First-principles data

| Formula | Symmetry | Case | Method | Remark | Result |
|---|---|---|---|---|---|
| Fe₂Mo | P6₃/mmc | -1% uniaxial strain parallel to [112̄0] | DFT-PBEsol | doubtful | calculated band gap 0.00 eV |
| GePdNi₂Si₄ | Pm | - | DFT-PBE | - | mean atomic volume 15.1 Å³/atom |